Computed values

Formula & Symmetry & Functional & Result \\
\hline
intermetallic PdCuSn & P-62m & r²SCAN & density ρ 9.42 g/cm^3; formation energy with respect to competing phases 208 meV atom⁻¹; energy of cohesion 3.88 eV per atom; total DOS at the Fermi energy 0.30 per eV per atom \\
titanium tantalum aluminum silicide Ti$_{3}$Ta$_{2}$Al$_{12}$Si$_{3}$ & I4/mmm & GGA-PBE & density ρ 4.91 g/cm^3; formation energy with respect to competing phases 23 meV atom⁻¹; energy of cohesion 4.70 eV per atom; total DOS at the Fermi energy 0.37 per eV per atom \\
BOF & P3m1 & r2SCAN+D4 & density ρ 3.16 g/cm^3 \\
double perovskite ReFeMn$_{2}$O$_{6}$ & - & r²SCAN & density ρ 7.13 g/cm^3; formation energy with respect to competing phases 98 meV atom⁻¹; energy of cohesion 5.32 eV per atom; total DOS at the Fermi energy 0.31 per eV per atom \\